formula & symmetry & case & method & remark & result \\
\hline
Bi3SbSeTe5 & Pm, no. 6 & (001) in-plane biaxial strain of +1% & mTASK & - & computed smallest direct gap 0.762 eV \\
anticotunnite lithium oxide & - & ε = +1.5% along [001], all other strain components zero & PBEsol & doubtful & hole mass (harmonic mean over directions) 1.505 m_e \\